Simulation summary

Bi2In2SSeTe4 (Cm) was studied in LDA (remark: doubtful: it includes the strain energy of another functional's geometry), where its enthalpy of formation equals -0.26 eV atom⁻¹.
Within HSE06, tungsten incorporated on the zirconium sublattice ($\mathrm{W_{Zr}}$) in OZr$_{3}$ (R$\bar{3}$c) (16.7% W) is found to have an average DOS within approximately ±0.4 eV of the Fermi level of 0.487 states/eV per atom.
Within N12, a (101) film of TaAs2 (about 10 Å thick) is found to have an average DOS within approximately ±0.2 eV of the Fermi level of 0.474 states/eV per atom.
Hg$_{2}$Mg$_{2}$Se$_{3}$Te (Pm) was studied in r2SCAN, where its VRH shear modulus G equals 14.86 GPa, its VRH Young's modulus equals 40.24 GPa, its alloy formation enthalpy from the Pmn21 parent compounds MgHgTe$_{2}$ and MgHgSe$_{2}$ equals 28.64 meV/atom, its Poisson's ratio from the Hill-averaged bulk and shear moduli equals 0.353, its longitudinal sound speed in the polycrystalline material equals 3.385 km/s and its v$_{t}$ (polycrystal) equals 1.611 km/s.
Within HSE06, Cl$_{2}$Cs$_{2}$F$_{2}$Pb (I4/mmm) is found to have an average volume per atom of 30.7 Å^3/atom.
The (1 0 0) surface plane of CoNi$_{5}$Rh$_{4}$ (C2/m) (19.1 Å film) was studied in r2SCAN+rVV10, where its computed electronic band gap equals 0.00 eV.
CHfN$_{3}$Ti$_{3}$ (Pm$\bar{3}$m) was studied in HSE06, where its average DOS within approximately ±0.4 eV of the Fermi level equals 0.315 states/eV per atom.
Within HSE06, the (10$\bar{1}$0) surface plane of Al$_{3}$Mg$_{3}$Zn (P6$_{3}$/m) (13.7 Å film) is found to have a work function φ of 3.82 eV.
The (1 0 0) surface plane of orthorhombic perovskite CoF$_{3}$Na (5.6 Å film) was studied in r2SCAN+rVV10 (remark: not the ground state; doubtful: it includes the strain energy of another functional's geometry), where its surface energy σ equals 0.70 J/m².
A (10$\bar{1}$0)-oriented surface of Rb$_{2}$LiRhBr$_{6}$ (P$\bar{3}$m1, #164) (12.6 Å thin film) was studied in HSE06, where its computed minimum direct band gap equals 3.129 eV.
A neutral yttrium vacancy ($\mathrm{V_{Y}}$) in Ge$_{2}$Mn$_{2}$Y (I4/mmm) (25-atom cell, from the pure elements) was studied in optB88-vdW (remark: doubtful: it includes the strain energy of another functional's geometry), where its defect formation enthalpy ΔH$_{f}$ equals 4.02 eV.
Within PBEsol, a neutral germanium vacancy ($\mathrm{V_{Ge}}$) in Ba$_{2}$Ge$_{4}$Rh$_{5}$ (Fmmm) (33-atom cell) is found to have an average DOS within approximately ±0.4 eV of the Fermi level of 0.395 states/eV per atom.
Within r2SCAN, CsNaPtAs2 (C2/c) is found to have a computed largest eigenvalue gap in the neighborhood of the Fermi level of 0.781 eV and a computed occupied-unoccupied gap of 0.781 eV.
Within SOGGA, the (10-10) surface of kotulskite (PdTe) (P63/mmc) (3.6 Å film) is found to have a surface energy σ of 0.53 J/m².
Within PBEsol, AlCo$_{7}$ (Fm$\bar{3}$m) is found to have an average DOS within approximately ±0.4 eV of the Fermi level of 1.369 states/eV per atom, a degree of spin polarisation around E$_{F}$ of -47.97 % and a max. atomic spin moment m$_{s}$ of 1.427 μB.
A neutral chromium vacancy ($\mathrm{V_{Cr}}$) in Cr$_{3}$Hf$_{2}$W (R$\bar{3}$m) (24-atom cell, from the pure elements) was studied in MACE-MPA-0 (machine-learned potential), where its defect formation enthalpy ΔH$_{f}$ equals 2.65 eV.
Lead incorporated on the bismuth sublattice ($\mathrm{Pb_{Bi}}$) (site 1 of 2) in Bi$_{2}$IrLiO$_{6}$ (R3) (1 in 8) was studied in vdW-DF-cx, where its average DOS within approximately ±0.4 eV of the Fermi level equals 0.447 states/eV per atom.
A neutral manganese vacancy ($\mathrm{V_{Mn}}$) in Mg$_{3}$MnO$_{4}$ (Cmmm) (32-atom cell) was studied in rVV10+U, where its computed largest eigenvalue gap in the neighborhood of the Fermi level equals 1.834 eV and its computed occupied-unoccupied gap equals 0.446 eV.
Within HSE06, the (0001) surface of Ir2Pt (P-3m1) (13.4 Å film) is found to have a computed electronic band gap of 0.00 eV.
Within MACE-MPA-0 (machine-learned potential), As$_{2}$Ca$_{2}$PSr (Amm2) is found to have an enthalpy of formation of -1.08 eV atom⁻¹.
Within HISS+SOC, Al$_{3}$As$_{4}$Ga$_{5}$P$_{4}$ (P$\bar{1}$) is found to have a computed electronic band gap of 0.00 eV.
Within PBEsol, a neutral calcium antisite on the platinum site ($\mathrm{Ca_{Pt}}$) in Ca$_{3}$Ga$_{9}$Pt$_{2}$ (C2/m) (28-atom cell, from the pure elements) is found to have a defect formation enthalpy ΔH$_{f}$ of 1.81 eV.
The (100) surface of SrAu2ZnGa (I-4m2) (10.7 Å film) was studied in PET-OMat-S (machine-learned potential), where its surface energy σ equals 0.70 J/m².
Within rev-vdW-DF2, LaPd$_{6}$Sc (P4/mmm) is found to have an average DOS within approximately ±0.4 eV of the Fermi level of 0.536 states/eV per atom.